{"formula": "Co3Te4", "sg": "Fd-3m", "case": "+3% biaxial strain in the (001) plane", "xc": "r2SCAN", "theoretical electronic band gap [eV]": 0.00}
{"formula": "Sn2GeS3", "sg": "P-3m1", "xc": "MACE-MPA-0 (machine-learned potential)", "compression modulus [GPa]": 63}
{"formula": "SnZrO4", "sg": "P-4m2, No. 115", "xc": "PET-OMAD-S (machine-learned potential)", "lowest Γ-point phonon frequency excluding acoustic modes (imaginary reported as negative) [1/cm]": 23.83}
{"formula": "2H-SiC", "sg": "P63mc", "case": "-1% uniaxial strain along [11-20]", "measured": "unstrained SiC (cubic, F-43m): smallest direct gap = 6.0 eV (300 K)", "xc": "GW (G0W0@PBE)", "theoretical direct band gap [eV]": 5.019}
{"formula": "Ge4S5Te3", "sg": "Cm, No. 8", "case": "with the lattice vectors of Sn4S5Te3", "xc": "PBEsol", "nearest-neighbor distance averaged over all atoms [Å]": 2.402, "average of the 6 shortest interatomic distances from the Ge site [Å]": 2.706}
{"formula": "ZnMgSe2", "sg": "P6_3mc, No. 186", "xc": "LDA", "remark": "without LO-TO splitting", "ω_max(Γ) [1/cm]": 335}
{"formula": "YAl3N4", "sg": "Cmmm", "case": "+3% biaxial strain in the (001) plane, other dimensions held", "xc": "GW (G0W0@PBE)", "theoretical electronic band gap [eV]": 2.73}
{"formula": "Co12SmB6", "sg": "R-3m, No. 166", "xc": "PBE", "average volume per atom [Å^3/atom]": 10.0}